With r2SCAN+rVV10, we obtain for Ba6Pt2CuBr3 in C2/m a calculated band gap with spin-orbit coupling of 0.00 eV.

With HSE06, we obtain for Li2HfAsP in P3m1 a calculated band gap with spin-orbit coupling of 0.00 eV.

With HSE06, we obtain for Y5BiP4 (yttrium bismuth phosphide) in #166 a calculated band gap with spin-orbit coupling of 0.00 eV.

With r²SCAN, we obtain for Y6TeSe3S2 in #12 a calculated band gap with spin-orbit coupling of 0.00 eV.

With r²SCAN, we obtain for Rh5Pt6In intermetallic in #65 a calculated band gap with spin-orbit coupling of 0.00 eV.

With r²SCAN, we obtain for LaHf2Pd9 in P4/mmm a calculated band gap with spin-orbit coupling of 0.00 eV.

Calculations on ScGaI in P-3m1 with HSE06 yield a calculated band gap with spin-orbit coupling of 0.00 eV.

Calculations on Y3Mg3Au2Al intermetallic in #189 with r²SCAN yield a calculated band gap with spin-orbit coupling of 0.00 eV.